Q: What does PBE0-D3(BJ)//ωB97X-D3(BJ) give for the gas-phase protolysis Ga(CH3O)2F + CH3OH → Ga(CH3O)3 + HF?
A: The reaction enthalpy at 298 K is 29.1 kJ/mol.

Q: What does binary-encounter-Bethe (BEB) theory on G0W0 levels//ωB97X-D3(BJ) give for gaseous IrCp(CO)2 (name: dicarbonyl(cyclopentadienyl)iridium) (remark: not checked against measurements)?
A: The electron-impact ionization rate coefficient (Maxwellian electrons, kT = 2 eV) is 1.1e-15 m³/s, the electron-impact ionization rate coefficient (Maxwellian electrons, kT = 3 eV) is 7e-15 m³/s, the electron-impact ionization rate coefficient (Maxwellian electrons, kT = 5 eV) is 3.7e-14 m³/s and the electron-impact ionization rate coefficient (Maxwellian electrons, kT = 10 eV) is 1.8e-13 m³/s.

Q: What does DD-r²SCAN give for Co at the Ti position (Co$_{\mathrm{Ti}}$) in anatase titanium dioxide (I4$_1$/amd) (net magnetization 3 μB (q = +2), 2 μB (q = +1), metastable geometry for q = +2) (remark: the same atoms are lower as another defect; such values missed their lab check)?
A: The vertical emission energy if radiative (electron capture at charge +2) is 2.12 eV.

Task: estimate the r²SCAN result for cleavage fracture along a (100) sheet of H_i defects in cubic iridium (Fm$\bar{3}$m) (H coverage of the plane 27.08 atoms nm⁻² or 2 per primitive 1×1 cell, no net cell charge, cleavage through a 1.92 Å interlayer gap) (remark: the guests by themselves already part the crystal).
Answer: rigid separation energy (at a rigid opening of 2.2 Å) 0.102 J/m² and rigid separation energy (rigidly separated, far apart) 0.108 J/m²